Within OFR2, Sr2Li2CoO2S2 in I4/mmm (-0.75% [001] uniaxial strain) is found to have a net magnetization of 0.16 Bohr magnetons per atom.